Computed values

Crystal & Space group & Method & Result \\
\hline
orthorhombic Cs3Ca2Br3Cl4 & Immm, no. 71 & r²SCAN+SOC & magnitude of the valence-band spin splitting 0.00 meV; valence-band spin-splitting constant 0.00 eV Å; spin splitting of the conduction band 0.00 meV; spin-splitting coefficient α_CB 0.00 eV Å \\
triclinic C5H11N2O5P & P-1, no. 2 & r²SCAN+rVV10 shifted to the HSE06 gap & direct absorption edge (α = 1 μm⁻¹) 4.64 eV; computed onset–gap separation (E_onset − E_gap) 0.10 eV; direct absorption edge (α = 10 μm⁻¹) 4.89 eV; α at 589 nm (direct transitions only) 0.00 per μm; photovoltaic efficiency limit of a 0.5 μm film from direct optical transitions 0.0 % \\
cubic Y3Ru4Ga4 & I-43m, no. 217 & r2SCAN & average volume of yttrium atoms by Bader partitioning 17.4 Å3; average volume of ruthenium atoms by Bader partitioning 20.9 Å3; average volume of gallium atoms by Bader partitioning 19.7 Å3 \\
triclinic Mn3Cr2Sn(PO4)6 & P1, no. 1 & r²SCAN+U & C45 0.8 GPa; C46 14.9 GPa; C56 5.4 GPa \\
orthorhombic Ir5PdAl6 & Cmmm, no. 65 & r2SCAN & incompressibility 235 GPa \\
Au2CuAl & I-4m2 & r2SCAN & density of states at the Fermi level with spin-orbit coupling 0.23 per eV per atom \\
tetragonal ZrPt5As & P4/mmm, no. 123 & r2SCAN & electronic DOS at the Fermi energy 0.36 per eV per atom \\
triclinic AcFe2Cl8 & P-1, no. 2 & HSE06 & computed bandgap energy 1.4 eV \\